DFT results

Formula	Symmetry	Case	Functional	Remark	E$_{f}$ [eV/atom]
trigonal ordered Sc$_{0.5}$Ga$_{0.5}$N	P3m1, trigonal	-	DFT (PBE)	-	-1.00
rhombohedral ScGaP$_{2}$	R-3m, rhombohedral	-	optB88-vdW	-	-0.64
tetragonal Sr$_{2}$SnTiO$_{6}$	I4/m, tetragonal	-	DFT (PBEsol)	-	-2.78
hexagonal Hf$_{6}$MoGa$_{2}$	P-62m, hexagonal	-	PET-OMat-S (machine-learned potential)	-	-0.22
trigonal HfSnSe$_{4}$	P-3m1, trigonal	-	SevenNet-l3i5 (machine-learned potential)	doubtful: it includes the strain energy of another functional's geometry	-0.82
tetragonal CePdGa$_{6}$	P4/mmm, tetragonal	-	DFT (PBE)	-	-0.48
trigonal Ta$_{4}$CN	P31m, trigonal	-	SevenNet-0 (machine-learned potential)	-	-0.75
TaVSe5	Pm	-	DFT (PBE)	-	-0.44
rhombohedral LiInTi$_{2}$O$_{6}$	R3, rhombohedral	-	r2SCAN meta-GGA	doubtful: it includes the strain energy of another functional's geometry	-2.86
tetragonal Sr$_{2}$TiRuO$_{6}$	P4/mmm, tetragonal	-	MACE-MPA-0 (machine-learned potential)	-	-2.60
monoclinic W$_{2}$Mo$_{2}$STe$_{7}$	Pm, monoclinic	-	rev-vdW-DF2	-	-0.24
monoclinic In$_{2}$Ga$_{2}$N$_{3}$As	Pm, monoclinic	-	PET-OMAD-S (machine-learned potential)	-	-0.15
monoclinic Zn$_{2}$SiGeSb$_{4}$	Pc, monoclinic	-	r2SCAN meta-GGA	-	-0.02
WReS$_{4}$	-	freestanding sheet	r2SCAN meta-GGA	doubtful: it includes the strain energy of another functional's geometry	-0.70
cubic ordered Hf$_{0.75}$Ti$_{0.25}$O$_{2}$	P-43m, cubic	-	DFT (PBEsol)	-	-3.52
tetragonal Mg$_{2}$CdZnO$_{4}$	P4mm, tetragonal	-	DFT (PBEsol)	-	-1.95